First-principles data

PbSnS2 (Amm2, No. 38), neutral Pb on the S site (PbS) (5-fold site), pure-element reservoirs, 24-atom supercell by DFT-PBEsol -> formation energy 2.6 eV
beta-trisilicon tetranitride (P63/m, No. 176), neutral interstitial Li atom (Li_i), 42-atom supercell, N-rich conditions by r2SCAN+rVV10 -> formation energy 2.5 eV
demicheleite-(Br) (bismuth sulfide bromide) (Pnma, No. 62), neutral Br on the S site (BrS), pure-element reservoirs, 24-atom supercell by PBE+D3(BJ) -> formation energy 0.6 eV
RuRhCoAl3 (Amm2), neutral Al vacancy (next to 2 Co, 4 Rh and 2 Ru), 24-atom cell, from the pure elements by DFT-PBEsol -> formation energy 4.2 eV
MgAg3 (I4/mmm, No. 139), neutral Ag monovacancy (VAg) (site 2 of 2), 32-atom supercell, Ag-rich conditions by LAK (remark: doubtful: it includes the strain energy of another functional's geometry) -> formation energy 0.3 eV
CsCaI2Br (Pmmm, No. 47), neutral I on the Br site (IBr), pure-element reservoirs, 30-atom supercell by DFT-PBEsol -> formation energy 0.7 eV
Sc3In2N5 (C2/m, No. 12), neutral In on the Sc site (InSc) (site 2 of 2), pure-element reservoirs, 30-atom supercell by PET-OMat-S (machine-learned potential) -> formation energy 4.6 eV
LiPtF6 (R-3, No. 148), neutral Li self-interstitial (Li_i), pure-element reservoirs, 32-atom supercell by DFT-PBE -> formation energy -5.4 eV